DFT results

Task: estimate the r²SCAN result for AcNbON2 (space group P4mm).
Answer: mean electron effective mass 0.20 m_e

Task: estimate the r2SCAN+U result for CaMoO3 (space group P-1).
Answer: mean Bader charge (Ca) 1.60 e, mean Bader charge (Mo) 2.32 e and mean Bader charge (O) -1.31 e

Task: estimate the r2SCAN+rVV10 result for Am(NO3)(SO4)·3H2O (space group P21/m).
Answer: sizes of spin moments (with spin-orbit coupling, Am) 5.32 μB and net spin moment (with spin-orbit coupling) 5.83 μB per formula unit

Q: What does r2SCAN+rVV10 give for Na2ReCl6 (space group R-3)?
A: The mean Bader basin volume (Na) is 9.4 Å³, the mean Bader basin volume (Re) is 13.4 Å³ and the mean Bader basin volume (Cl) is 30.5 Å³.

Q: What does r2SCAN+rVV10 shifted to the HSE06 gap give for Ca2YbSbBr3 (space group P4/mmm)?
A: The refractive index at 589 nm (across c) is 2.36 and the refractive index at 589 nm (along c) is 2.64.

Task: estimate the r2SCAN+U result for GaAlVF6 (space group P312).
Answer: elastic constant (C11) 93.1 GPa, elastic constant (C12) 55.8 GPa, elastic constant (C13) 27.4 GPa, elastic constant (C33) 39.4 GPa, elastic constant (C44) 10.0 GPa and elastic constant (C15) 2.8 GPa

Q: What does r²SCAN give for Sr2NiCuGe4 (space group Amm2)?
A: The formation energy is -0.5 eV/atom.

Task: estimate the r²SCAN result for CsAu(SO4)2 (space group P21/c).
Answer: distance to the next valence band 0.00 eV